DFT results

When In_Tl in trigonal Br6GeScTl (P312) (1 in 6) is calculated with DFT (PBEsol), the ΔE_sub is 0.42 eV.
When Si_Ge in monoclinic GePdS3 (C2/m) (1 in 6) is calculated with rVV10, the ΔE_sub is -0.88 eV.
We ran optB88-vdW on Zn_Pb in rock-salt PbSe (Fm-3m) (1 in 16) (remark: doubtful: it includes the strain energy of another functional's geometry) and found that its ΔE_sub is 0.81 eV.
When As_Bi in tetragonal zircon BiO4V (1 in 6) is calculated with r2SCAN meta-GGA, the ΔE_sub is 1.50 eV.